First-principles data

With PBEsol, we obtain for the (0 0 1) surface of orthorhombic Au<sub>3</sub>Ga<sub>2</sub>Al [Pmmn] (5.2 Å thick) a density of states within about 0.2 eV of the Fermi level of 0.351 states/eV per atom.